Q: What does r²SCAN+rVV10 give for I-42d CuGaSe2(110) on P4mm BaTiO3(110)?
A: The ideal work of separation is 1.08 J/m2, the shortest distance across the interface is 1.88 Å and the interface dipole potential is 1.54 eV.

Q: What does r²SCAN+rVV10 give for a film of TaB2 (0001) on CaMoO4 (101)?
A: The shortest distance across the interface is 1.94 Å and the interface dipole potential is 2.30 eV.

Task: estimate the r²SCAN+rVV10 result for a film of V3Si (110) on cubic CdS (110).
Answer: shortest distance across the interface 2.31 Å and interface dipole potential -0.638 eV

Task: estimate the r²SCAN+rVV10 result for a film of AlN (10-10) on MgMoN2 (10-10).
Answer: ideal work of separation 1.36 J/m2, shortest distance across the interface 2.34 Å and interface dipole potential -0.129 eV

Q: What does r²SCAN+rVV10 with HSE06 band edges give for ZnO (10-10) deposited on AgScO2 (11-20), fit 3?
A: The valence band offset E_v(ZnO) − E_v(AgScO2) is -0.265 eV and the conduction band offset E_c(ZnO) − E_c(AgScO2) is -1.27 eV.

Task: estimate the r2SCAN result for TiSi2O6 (C2/c, No. 15).
Answer: misfit strain for the best simple lattice match to Si(001) 10.5 %

Q: What does r²SCAN+rVV10 give for a film of Pt (111) on MgIn2S4 (100), fit 2?
A: The shortest distance across the interface is 2.22 Å and the interface dipole potential is 0.109 eV.

Task: estimate the r²SCAN+rVV10 with HSE06 band edges result for cubic CdS (110) deposited on Sb2Se3 (100), fit 2.
Answer: valence band offset E_v(CdS) − E_v(Sb2Se3) -0.738 eV and conduction band offset E_c(CdS) − E_c(Sb2Se3) 0.0313 eV
Experiment gives the interface of CdS with Sb2Se3 a conduction band offset of 0.01 eV (Sb2Se3's edge is the higher, film, from valence band offset and separately derived band gaps, HAXPES Kraut method).

Task: estimate the r²SCAN+rVV10 result for Sc3SiTe2 (C2/m, No. 12).
Answer: work of adhesion to the MgO(001) surface from r2SCAN with the rVV10 van der Waals correction 0.72 J/m2

Q: What does r²SCAN+rVV10 with HSE06 band edges give for rhombohedral Ga2O3 (01-12) deposited on 4H SiC (11-20)?
A: The valence band offset E_v(Ga2O3) − E_v(SiC) is -2.31 eV and the conduction band offset E_c(Ga2O3) − E_c(SiC) is -0.820 eV.

Task: estimate the r²SCAN+rVV10 with HSE06 band edges result for cubic ZrO2 (110) deposited on KBr (100).
Answer: valence band offset E_v(ZrO2) − E_v(KBr) -0.272 eV and conduction band offset E_c(ZrO2) − E_c(KBr) -0.793 eV

Task: estimate the r²SCAN+rVV10 result for Fm-3m KI(110) on P3221 SiO2(01-11), fit 2.
Answer: ideal work of separation 0.201 J/m2, shortest distance across the interface 2.48 Å and interface dipole potential -1.45 eV